First-principles data

1. thermal ALD of Ru on Ru(0001) from Ru(N,N'-dimethylacetamidinate)2(CO)2, followed by HCOOH, doses: 10 Pa for 2 s then 100 Pa for 10 s, with 5 s purges, Me-amd: N,N'-dimethylacetamidinate: a mean-field microkinetic model on r2SCAN+rVV10//rev-vdW-DF2 (worse than guessing on published processes) (remark: this model missed its lab check; the model has no sink for the precursor's carbon, so any that stays limits growth) lowest temperature of the ALD window (scanned from 50 to 400 °C) 375 °C
2. thermally driven ALD of NiSi2 on (111)-oriented, Si-terminated NiSi2 with the pulse sequence Ni(CH2CHCH2)Cp → SiH3N(CH3)2, doses: 10 Pa for 2 s then 100 Pa for 10 s, with 5 s purges: a mean-field microkinetic model on r2SCAN+rVV10//rev-vdW-DF2 (worse than guessing on published processes) (remark: this model missed its lab check; growth from the precursor alone may be false; the model has no sink for the precursor's carbon, so any that stays limits growth) lowest temperature of the ALD window (scanned from 50 to 400 °C) 225 °C
3. thermal ALD of Rh on Rh(111) from Rh(cod)Cp, then H2, doses: 10 Pa for 2 s then 100 Pa for 10 s, with 5 s purges, cod: 1,5-cyclooctadiene: a mean-field microkinetic model on rev-vdW-DF2 (worse than guessing on published processes) (remark: this model missed its lab check; the model has no sink for the precursor's carbon, so any that stays limits growth; the precursor may go on decomposing, so the real window may end far lower; the film may be impure) lowest temperature of the ALD window (scanned from 50 to 400 °C) 300 °C
4. thermal ALD of Mo on Mo(321) from MoF6, then B2H6, doses: 10 Pa for 2 s then 100 Pa for 10 s, with 5 s purges: a mean-field microkinetic model on RPBE//rev-vdW-DF2 (worse than guessing on published processes) (remark: this model missed its lab check; every site acts as a step edge in the model; saturation is unsure, as dense layers rebuild the surface) lowest temperature of the ALD window (scanned from 50 to 400 °C) 100 °C
5. thermal ALD of iridium from (1,3-butadiene)(cyclopentadienyl)iridium and O3 on Ir(111), doses: 10 Pa for 2 s then 100 Pa for 10 s, with 5 s purges: a mean-field microkinetic model on rev-vdW-DF2 (worse than guessing on published processes) (remark: this model missed its lab check; the model has no sink for the precursor's carbon, so any that stays limits growth; saturation is unsure, as dense layers rebuild the surface; rests on which adsorbates are assumed to crowd each other; the precursor may go on decomposing, so the real window may end far lower; the film may be impure) lowest temperature of the ALD window (scanned from 50 to 400 °C) 300 °C
6. ABC-type thermal ALD process (A = RhH(PF3)4, B = SiHCl3, C = H2) for RhSi on Si-terminated RhSi(011) in the MnP structure (lattice constants b < a < c), doses: 10 Pa for 2 s then 100 Pa for 10 s then 100 Pa for 10 s, with 5 s purges: a mean-field microkinetic model on r2SCAN+rVV10//rev-vdW-DF2 (worse than guessing on published processes) (remark: this model missed its lab check; growth from the precursor alone may be false) lowest temperature of the ALD window (scanned from 50 to 400 °C) 325 °C, highest temperature of the ALD window (scanned from 50 to 400 °C) 375 °C
7. TiI4/SiH2Cl2 thermal ALD process for TiSi2 on Si-terminated TiSi2(111) (C54 phase), doses: 10 Pa for 2 s then 100 Pa for 10 s, with 5 s purges: a mean-field microkinetic model on rev-vdW-DF2 (worse than guessing on published processes) (remark: this model missed its lab check; some by-products' volatility is assumed; whether it grows is reversed if a metal atom can join or leave the film with one halogen; saturation is unsure, as dense layers rebuild the surface) lowest temperature of the ALD window (scanned from 50 to 400 °C) 350 °C, highest temperature of the ALD window (scanned from 50 to 400 °C) 400 °C
8. Co(CO)3(NO)/Al(CH3)2Cl/H2 thermal ALD of CoAl (dosed in that order) on Al/Co-terminated CoAl(110), doses: 10 Pa for 2 s then 100 Pa for 10 s then 100 Pa for 10 s, with 5 s purges: a mean-field microkinetic model on rev-vdW-DF2 (worse than guessing on published processes) (remark: this model missed its lab check; growth from the precursor alone may be false; the model has no sink for the precursor's carbon, so any that stays limits growth; saturation is unsure, as dense layers rebuild the surface; the precursor may go on decomposing, so the real window may end far lower; the film may be impure) lowest temperature of the ALD window (scanned from 50 to 400 °C) 300 °C